## ordered HgSe0.75Te0.25 [R3m]
BEEF-vdW results
V/N: 34 Å^3/atom